First-principles data

At the HSE06 hybrid DFT level, an Os atom occupying a Zr lattice site (Os_Zr) in monoclinic ZrO2 [P21/c] (charge +2, spin 1, about C1 symmetry, nucleus: Os with 7 O at 1.88 to 2.10 Å, part of the defect and with the most spin) (remark: transition-metal guests' couplings missed their lab check; much of the isotropic part may be the PAW potential's error; the PAW potential made test molecules' isotropic parts too large; the orbital term is left out, and may be large; the isotropic part lacks core polarization; in a test radical the isotropic part was over 25% off the all-electron value) shows a ¹⁸⁹Os A-tensor principal component of least magnitude of -261 MHz, a principal Os-189 HFCC of intermediate magnitude of -308 MHz and a strongest principal component of the osmium-189 hyperfine interaction of -354 MHz.

According to HSE06 hybrid DFT, Os on Ga's site in InGaZnO4 [P2/m] (Ga and Zn ordered in rows, charge 0, spin 3/2, about Cs symmetry, nucleus: Os with 5 O at 1.95 to 2.22 Å, part of the defect and with the most spin) (remark: transition-metal guests' couplings missed their lab check; much of the isotropic part may be the PAW potential's error; the PAW potential made test molecules' isotropic parts too large; the orbital term is left out, and may be large; the isotropic part lacks core polarization; in a test radical the isotropic part was over 25% off the all-electron value) has a ¹⁸⁹Os A-tensor principal component of least magnitude of 1.21 MHz, a principal Os-189 HFCC of intermediate magnitude of 54.8 MHz and a strongest principal component of the osmium-189 hyperfine interaction of -67.3 MHz.